Si (silicon) [Fd-3m, #227], periodically ordered alloy containing 1 Ge_Si per 32 Si lattice sites, charge-neutral Si31Ge cell with I-43m symmetry, under [111] uniaxial tensile stress, remaining stresses zero; r2SCAN meta-GGA; volumetric strain at a tensile strain of 15%: 11.6 %; volumetric strain at a tensile strain of 17.5%: 13.8 %; volumetric strain at a tensile strain of 20%: 16.0 %; volumetric strain at a tensile strain of 22.5%: 18.4 %
AlN (aluminum nitride) [P63mc, #186], periodically ordered alloy containing 1 Sc_Al per 6 Al lattice sites, wurtzite phase, neutral Al5ScN6 cell with P31m symmetry, sheared on the (10-10) plane in the [-12-10] direction, all other stresses relaxed to zero; r2SCAN meta-GGA; relative volume change at 1.4% shear strain: 0.0 %; relative volume change at 3.5% shear strain: 0.0 %; relative volume change at 7% shear strain: -0.2 %; relative volume change at 10.5% shear strain: -0.4 %; relative volume change at 14% shear strain: -0.8 %; relative volume change at 17.5% shear strain: -1.4 %
rhombohedral LiNbO3 (lithium niobate) [R3c, #161], LiNbO3-type phase, biaxial tension in (10-10), εxx = εyy, σzz = 0, z normal to the plane; r2SCAN meta-GGA; volumetric strain under a biaxial strain of 0.8%: 1.1 %; volumetric strain under a biaxial strain of 2%: 2.8 %; volumetric strain under a biaxial strain of 4%: 5.9 %; volumetric strain under a biaxial strain of 5%: 7.6 %; volumetric strain under a biaxial strain of 6%: 9.3 %; volumetric strain under a biaxial strain of 6.4%: 10.1 %
cubic InP (indium phosphide) [F-43m, #216], shear plane (001), shear direction [100], remaining stresses zero; r2SCAN meta-GGA (remark: past the peak, where the crystal may have given way); relative volume change at 30.6% shear strain: -9.2 %
cubic Rh (rhodium) [Fm-3m, #225], stretched along [100], otherwise unconstrained; r2SCAN meta-GGA (remark: run without spin, though a magnetic state lies lower at the highest stress); volumetric strain at a tensile strain of 1%: 0.4 %; volumetric strain at a tensile strain of 2.5%: 1.0 %; volumetric strain at a tensile strain of 5%: 2.2 %; volumetric strain at a tensile strain of 7.5%: 3.4 %; volumetric strain at a tensile strain of 10%: 4.6 %
cubic Cu (copper) [Fm-3m, #225], shear plane (110), shear direction [001], remaining stresses zero; r2SCAN meta-GGA; relative volume change at 1.4% shear strain: 0.0 %; relative volume change at 3.5% shear strain: 0.1 %; relative volume change at 7% shear strain: 0.4 %; relative volume change at 10.5% shear strain: 1.0 %; relative volume change at 14% shear strain: 1.7 %; relative volume change at 17.5% shear strain: 2.6 %
TiSi2 [Fddd], C54 structure, axes b < a < c, in shear on (001) along [010], other stresses relaxed; r2SCAN meta-GGA (remark: past the first instability in r2SCAN); relative volume change at 24.5% shear strain: 1.2 %; relative volume change at 28% shear strain: 1.5 %
cubic GaAs (gallium arsenide) [F-43m, #216], stretched along [110], otherwise unconstrained; r2SCAN meta-GGA; volumetric strain at a tensile strain of 15%: 7.2 %; volumetric strain at a tensile strain of 17.5%: 8.0 %; volumetric strain at a tensile strain of 20%: 8.8 %; volumetric strain at a tensile strain of 22.5%: 9.4 %; volumetric strain at a tensile strain of 25%: 9.2 %; volumetric strain at a tensile strain of 27.5%: 8.6 %
tetragonal MoSi2 (molybdenum disilicide) [I4/mmm, #139], C11b structure, (010)[100] shear, all other stress components relaxed; r2SCAN meta-GGA (remark: past the first instability in r2SCAN); relative volume change at 17.5% shear strain: 3.2 %; relative volume change at 21% shear strain: 4.5 %; relative volume change at 24.5% shear strain: 6.0 %; relative volume change at 28% shear strain: 7.6 %; relative volume change at 31.5% shear strain: 9.3 %; relative volume change at 35% shear strain: 10.6 %
tetragonal TaAl3 (tantalum trialuminide) [I4/mmm, #139], D022 structure, in tension along [110], other stresses relaxed; r2SCAN meta-GGA; volumetric strain at a tensile strain of 15%: 10.3 %; volumetric strain at a tensile strain of 17.5%: 11.9 %; volumetric strain at a tensile strain of 20%: 13.3 %; volumetric strain at a tensile strain of 22.5%: 14.1 %
hexagonal GaN (gallium nitride) [P63mc, #186], B4 phase, fixed isotropic pressure 8 GPa, tensile axis [2-1-10], all other stresses relaxed, hydrostatic state as the reference for stress and strain; r2SCAN meta-GGA; volumetric strain at a tensile strain of 15%: 4.5 %; volumetric strain at a tensile strain of 17.5%: 4.7 %; volumetric strain at a tensile strain of 20%: 4.5 %; volumetric strain at a tensile strain of 22.5%: 3.7 %; volumetric strain at a tensile strain of 23.8%: 2.7 %
SiO2 [P3121], α-quartz structure, in hydrostatic tension; r2SCAN meta-GGA (remark: the structure may change to another form before the highest stress); engineering volume strain εV at a direction-averaged linear strain of 10%: 33.1 %; engineering volume strain εV at a direction-averaged linear strain of 12%: 40.5 %; engineering volume strain εV at a direction-averaged linear strain of 14%: 48.1 %; engineering volume strain εV at a direction-averaged linear strain of 16%: 56.1 %; engineering volume strain εV at a direction-averaged linear strain of 18%: 64.3 %; engineering volume strain εV at a direction-averaged linear strain of 18.5%: 66.4 %
cubic TiN (titanium nitride) [Fm-3m, #225], relaxed [100] tensile loading at a fixed hydrostatic pressure of −2 GPa, stress and strain measured from equilibrium at that pressure; r2SCAN meta-GGA (remark: past the first instability in r2SCAN); volumetric strain at a tensile strain of 10%: 6.8 %; volumetric strain at a tensile strain of 12.5%: 8.5 %; volumetric strain at a tensile strain of 15%: 10.2 %; volumetric strain at a tensile strain of 17.5%: 11.8 %